Computed values

DFT (r2SCAN) run on PdPt2Ti2(100) surface [P4/mbm, No. 127], 3.6 Å film finished: average nearest-neighbor distance ⟨dNN⟩ = 2.633 Å, height difference between the highest and lowest nuclei in the film = 3.210 Å, minimum interatomic distance = 2.625 Å
DFT (r2SCAN) run on CuBaTeO6(11-20) surface [P312, No. 149], 10.3 Å film finished: average nearest-neighbor distance ⟨dNN⟩ = 1.934 Å, height difference between the highest and lowest nuclei in the film = 9.980 Å, minimum interatomic distance = 1.742 Å
DFT (r2SCAN) run on PbTe2(001) surface [Pnnm, No. 58], 7.1 Å film finished: average nearest-neighbor distance ⟨dNN⟩ = 2.908 Å, height difference between the highest and lowest nuclei in the film = 4.722 Å, minimum interatomic distance = 2.732 Å
DFT (r2SCAN) run on Rh2RuZr3(10-10) surface [P-3m1, No. 164], 15.9 Å film finished: average nearest-neighbor distance ⟨dNN⟩ = 2.724 Å, height difference between the highest and lowest nuclei in the film = 14.56 Å, minimum interatomic distance = 2.570 Å
HSE06+D3 run on GaAgP2Se6 [P-31c, No. 163], nanosheet, 2 layers finished: average nearest-neighbor distance ⟨dNN⟩ = 2.298 Å, separation of the outermost nuclei along the surface normal = 10.25 Å, average interlayer spacing = 6.821 Å
DFT (r2SCAN) run on BiPd2(10-10) surface [P-62m, No. 189], 13.3 Å film finished: average nearest-neighbor distance ⟨dNN⟩ = 2.739 Å, height difference between the highest and lowest nuclei in the film = 11.45 Å, minimum interatomic distance = 2.674 Å
r²SCAN+D3(BJ) run on ordered Hf0.6Ti0.4Se1.6Te0.4 [Cm, No. 8], nanosheet, 2 layers finished: average nearest-neighbor distance ⟨dNN⟩ = 2.623 Å, separation of the outermost nuclei along the surface normal = 9.889 Å, average interlayer spacing = 6.359 Å
DFT (r2SCAN) run on Sr2Ca2Mg [I4/mmm], (110) surface, 8.8 Å film finished: average nearest-neighbor distance ⟨dNN⟩ = 3.646 Å, height difference between the highest and lowest nuclei in the film = 5.982 Å, minimum interatomic distance = 3.497 Å
DFT (r2SCAN) run on V2MoO6 [P42/mnm], (001) surface, 12.3 Å film finished: average nearest-neighbor distance ⟨dNN⟩ = 1.888 Å, height difference between the highest and lowest nuclei in the film = 11.42 Å, minimum interatomic distance = 1.802 Å
DFT (r2SCAN) run on CrMo2W(110) surface [P4/mmm, No. 123], 4.3 Å film finished: average nearest-neighbor distance ⟨dNN⟩ = 2.453 Å, height difference between the highest and lowest nuclei in the film = 2.067 Å, minimum interatomic distance = 2.416 Å
DFT-PBEsol run on Ag6Ba2As5(101) surface [I4/mmm, No. 139], 13.4 Å film finished: average nearest-neighbor distance ⟨dNN⟩ = 2.706 Å, height difference between the highest and lowest nuclei in the film = 13.03 Å, minimum interatomic distance = 2.472 Å
DFT (r2SCAN) run on Cd3Ni(111) surface [Pm-3m, No. 221], 4.7 Å film finished: average nearest-neighbor distance ⟨dNN⟩ = 2.704 Å, height difference between the highest and lowest nuclei in the film = 2.702 Å, minimum interatomic distance = 2.704 Å
DFT (r2SCAN) run on Cu3Ag(100) surface [P4/nmm, No. 129], 8.2 Å film finished: average nearest-neighbor distance ⟨dNN⟩ = 2.498 Å, height difference between the highest and lowest nuclei in the film = 6.873 Å, minimum interatomic distance = 2.409 Å
hybrid DFT (HSE06) run on Pb5Se3Te2 [Immm], (010) surface, 9.4 Å film finished: average nearest-neighbor distance ⟨dNN⟩ = 3.050 Å, height difference between the highest and lowest nuclei in the film = 6.471 Å, minimum interatomic distance = 2.944 Å
hybrid DFT (HSE06) run on Cs2K2HgSb2 [R-3m], (11-20) surface, 12.2 Å film finished: average nearest-neighbor distance ⟨dNN⟩ = 3.240 Å, height difference between the highest and lowest nuclei in the film = 9.869 Å, minimum interatomic distance = 2.667 Å
DFT (r2SCAN) run on ordered Sn0.5Ge0.5Se0.5Te0.5(11-20) surface [R3m, No. 160], 10.5 Å film finished: average nearest-neighbor distance ⟨dNN⟩ = 2.677 Å, height difference between the highest and lowest nuclei in the film = 8.498 Å, minimum interatomic distance = 2.599 Å
DFT-PBEsol run on Ag2AlBSe4 [I-4], (100) surface, 8.6 Å film finished: average nearest-neighbor distance ⟨dNN⟩ = 2.248 Å, height difference between the highest and lowest nuclei in the film = 8.117 Å, minimum interatomic distance = 2.004 Å
hybrid DFT (HSE06) run on TlF3 (thallium trifluoride) [Pnma, No. 62], (010) slab, 3.5 Å film finished: average nearest-neighbor distance ⟨dNN⟩ = 2.160 Å, height difference between the highest and lowest nuclei in the film = 2.652 Å, minimum interatomic distance = 2.146 Å
DFT-PBEsol run on ZnAg2La3, slab model of the (110) surface, about 11 Å thick ({110} on the underlying cubic axes), with Y for the outermost La finished: average nearest-neighbor distance ⟨dNN⟩ = 3.014 Å, separation of the outermost nuclei along the surface normal = 7.624 Å, first-neighbor distance from a substitutional site to the film's host atoms = 2.916 Å
hybrid DFT (HSE06) run on ordered Cd0.8Hg0.2S0.8Te0.2(010) surface [Cm, No. 8], 8.4 Å film finished: average nearest-neighbor distance ⟨dNN⟩ = 2.521 Å, height difference between the highest and lowest nuclei in the film = 7.412 Å, minimum interatomic distance = 2.452 Å
DFT (r2SCAN) run on Ga4Sr3(010) surface [Immm, No. 71], 4.7 Å film finished: average nearest-neighbor distance ⟨dNN⟩ = 2.761 Å, height difference between the highest and lowest nuclei in the film = 4.455 Å, minimum interatomic distance = 2.499 Å
HSE06+D3 run on 16H polytype of cadmium(II) iodide [P63mc, No. 186], nanosheet, 1 layer finished: average nearest-neighbor distance ⟨dNN⟩ = 3.005 Å, separation of the outermost nuclei along the surface normal = 3.429 Å, lattice parameter a = 4.274 Å
hybrid DFT (HSE06) run on Au2Sr4BaO8 [I4/mmm, No. 139] finished: average nearest-neighbor distance ⟨dNN⟩ = 2.201 Å, lattice parameter a = 8.432 Å, unit-cell edge length c = 6.597 Å, average distance from Ba to its 8 nearest neighbors = 2.728 Å, average distance from Sr to its 8 nearest neighbors = 2.696 Å
DFT (r2SCAN) run on Pd8AuIn2 [Immm], (001) surface, 6.0 Å film finished: average nearest-neighbor distance ⟨dNN⟩ = 2.698 Å, height difference between the highest and lowest nuclei in the film = 4.644 Å, minimum interatomic distance = 2.659 Å
DFT (r2SCAN) run on Co6BSn2(111) surface [Fm-3m, No. 225], 4.3 Å film finished: average nearest-neighbor distance ⟨dNN⟩ = 2.099 Å, height difference between the highest and lowest nuclei in the film = 2.916 Å, minimum interatomic distance = 1.932 Å
hybrid DFT (HSE06) run on KICl2 (potassium dichloroiodate(I)) [C2/c, No. 15], (001) slab, 17.3 Å film finished: average nearest-neighbor distance ⟨dNN⟩ = 2.697 Å, height difference between the highest and lowest nuclei in the film = 15.03 Å, minimum interatomic distance = 2.519 Å
DFT-PBEsol run on CoRh2Ru(110) surface [P4/mmm, No. 123], 5.6 Å film finished: average nearest-neighbor distance ⟨dNN⟩ = 2.525 Å, height difference between the highest and lowest nuclei in the film = 3.646 Å, minimum interatomic distance = 2.476 Å
DFT (r2SCAN) run on GaTi4C2S(11-20) surface [P-6m2, No. 187], 4.7 Å film finished: average nearest-neighbor distance ⟨dNN⟩ = 2.171 Å, height difference between the highest and lowest nuclei in the film = 3.994 Å, minimum interatomic distance = 2.006 Å
DFT (r2SCAN) run on Ca3Pd2As4 [C2/m], (110) surface, 8.1 Å film finished: average nearest-neighbor distance ⟨dNN⟩ = 2.568 Å, height difference between the highest and lowest nuclei in the film = 6.266 Å, minimum interatomic distance = 2.361 Å
DFT (r2SCAN) run on Li2CN2 (lithium carbodiimide) [I4/mmm, No. 139], (100) slab, 3.7 Å film finished: average nearest-neighbor distance ⟨dNN⟩ = 1.527 Å, height difference between the highest and lowest nuclei in the film = 1.679 Å, minimum interatomic distance = 1.230 Å
hybrid DFT (HSE06) run on IrAgCs2Cl6(110) surface [Fm-3m, No. 225], 7.1 Å film finished: average nearest-neighbor distance ⟨dNN⟩ = 2.600 Å, height difference between the highest and lowest nuclei in the film = 6.836 Å, minimum interatomic distance = 2.311 Å
DFT (r2SCAN) run on Ni2CoSi6(100) surface [C2/m, No. 12], 5.7 Å film finished: average nearest-neighbor distance ⟨dNN⟩ = 2.297 Å, height difference between the highest and lowest nuclei in the film = 3.921 Å, minimum interatomic distance = 2.269 Å